Within rev-vdW-DF2, CH2CC adsorbed on Ru/Si-terminated CsCl-type RuSi(110) (remark: this method missed its lab check) is found to have an E_f (vs. CH₄(g), H₂(g)) of 4.27 eV. A C atom (bonded to H, O and C) of intact adsorbed benzaldehyde on adsorbate-free Cu(111) (areal coverage of 1.14 per square nanometer) was studied in r2SCAN ΔSCF on r2SCAN+rVV10 geometries (remark: not checked against measurements), where its core-level C 1s binding-energy shift (relative to C bonded to H, O and C in gaseous benzaldehyde, after adding the adsorbate-free surface's work function) equals -2.99 eV, its initial-state part of the C 1s shift (relative to C bonded to H, O and C in gaseous benzaldehyde, after adding the adsorbate-free surface's work function) equals 0.98 eV and its final-state (screening) part of the C 1s shift (relative to C bonded to H, O and C in gaseous benzaldehyde, after adding the adsorbate-free surface's work function) equals -3.97 eV. Within RPBE, a pseudomorphic Pd film on Ag(110) (remark: the same calculation in r2SCAN+rVV10 missed its lab check on wetting) is found to have a monolayer binding energy per adatom, relative to atoms in vacuum, for the first ML (> 0 if bound) of 2.85 eV and a first-monolayer subsurface energy relative to the surface overlayer, per atom (negative if burial is favoured) of -0.31 eV. An O atom (bonded to 1 In, 1 Ga and 2 Zn; 3.71 Å from the defect) at interstitial H (charge -1; as H on metal; nearest metals Zn at 1.7 Å, Zn at 1.7 Å, Zn at 2.7 Å, In at 2.9 Å and Zn at 3.0 Å) in amorphous mixed oxide of indium, gallium and zinc in the atomic proportions 1:1:2 was studied in HSE06 on r2SCAN geometries (remark: such values missed their lab check; a learned potential made the glass; usually not the lowest form at this charge), where its C_Q(¹⁷O) equals -2.50 MHz. the gas-phase dissociative electron attachment e⁻ + TaHCl2 → TaCl2 + H⁻ was studied in PBE0-D3(BJ)//ωB97X-D3(BJ) (remark: not checked against measurements; a ground state's spin is unsure), where its thermochemical onset at 0 K equals 2.39 eV. Within DFT (PBEsol), Br replacing N in hexagonal GaN (q = +2) is found to have a d(Br–Ga) for the 3 closest Ga atoms of 2.40 Å, a radial force constant kr between Br and each of its 3 nearest Ga neighbours of 5.8 eV/Å², a distance between Br and its 4th closest Ga neighbour of 2.45 Å and a k_stretch(Br–Ga) for the 4th nearest Ga of 4.4 eV/Å². Within transition-state theory on ωB97M-V//PBE0-D3(BJ), the gas-phase reaction Zn(iPr)2 + HF → Zn(iPr)F + C3H8 (remark: not checked against measurements; the barrier from the reactants' complex may be much higher) is found to have a log10 k_eff (s⁻¹) per molecule at 100 Pa co-reactant pressure and 200 °C of -0.6, a log10 k_eff (s⁻¹) per molecule at 100 Pa co-reactant pressure and 300 °C of 0.0 and a log10 k_eff (s⁻¹) per molecule at 100 Pa co-reactant pressure and 400 °C of 0.4. Slip by 1/3[-12-10] on (10-10) in Os (P63/mmc) (under 2% compressive biaxial strain in the plane) was studied in RPBE on r2SCAN geometries (remark: not checked against measurements), where its unstable stacking fault energy γ_usf with relaxation only normal to the slip plane equals 1249 mJ/m².